monoclinic MgSiO3 [C2/m] was studied in GGA-PBE, where its bulk modulus equals 120 GPa. In the lab, MgSiO3 (orthorhombic) shows a bulk modulus of 107.79 GPa (single crystal, 298 K, adiabatic, Hill average from single-crystal constants, Brillouin scattering). orthorhombic ordered In0.75Al0.25As0.625P0.125Sb0.25 [Imm2] was studied in PET-MAD-S 1.6 (machine-learned potential), where its bulk modulus equals 55 GPa. Within Stillinger-Weber (force field), orthorhombic ordered CdSe0.8Te0.1S0.1 [C222] is found to have a bulk modulus of 53 GPa. rhombohedral ZrSiC2 [R3m] was studied in PET-OMAD-S (machine-learned potential) (remark: doubtful: the cell is unstable against strain in DFT), where its bulk modulus equals 160 GPa. Within MACE-MPA-0 (machine-learned potential), monoclinic Ru5NbTaTi3 [Pm] is found to have a bulk modulus of 217 GPa. Within PET-OMAD-S+D3(BJ) (machine-learned potential), trigonal Cd2AsI [P3m1] is found to have a bulk modulus of 32 GPa. tetragonal NiPtRu2 [P4mm] was studied in MACE-MPA-0 (machine-learned potential), where its bulk modulus equals 229 GPa. rhombohedral BiSnSbTe4 [R3m] was studied in LDA, where its bulk modulus equals 43 GPa.